Simulation summary

PBEsol on r²SCAN+rVV10 geometries predicts that a Pca2_1 Hf0.5Zr0.5O2 (100) slab in vacuum (6 cation layers) (polar axis c, Hf and Zr in alternate planes, 1×2 cell, bare, doped with 2 Lu for Hf and 1 O vacancy per 51 Å² cell, dopants in the middle layers) (remark: not checked against measurements; includes a rearrangement of a face) has a Lu solution energy with bixbyite Lu2O3 as source and monoclinic HfO2 as sink of 0.448 eV per Lu.